First-principles data

| formula | functional | remark | upper bound on log10(k∞/s⁻¹) at 200 °C | upper bound on log10(k∞/s⁻¹) at 300 °C | upper bound on log10(k∞/s⁻¹) at 400 °C |
|---|---|---|---|---|---|
| the gas-phase reaction TiCp2(NH2)2 → TiCp2(NH2) + NH2 | a collision-limit estimate on r2SCAN-D4//PBE0-D3(BJ) | not checked against measurements | -6.6 | -2.3 | 0.7 |
| gas-phase reaction GeMe3(NMe2) → GeMe3 + NMe2 | a collision-limit estimate on r2SCAN-D4//PBE0-D3(BJ) | not checked against measurements | -12.1 | -6.6 | -2.7 |
| the gas-phase reaction Ir(C5Me5)(CO)2 → Ir(C5Me5)(CO) + CO | a collision-limit estimate on ωB97M(2)//PBE0-D3(BJ) | not checked against measurements; a ground state's spin is unsure | -12.5 | -7.0 | -3.1 |
| gas-phase reaction ZrF4(OH2) → ZrF4 + H2O | a collision-limit estimate on ωB97M(2)//PBE0-D3(BJ) | not checked against measurements | 8.6 | 9.8 | 10.7 |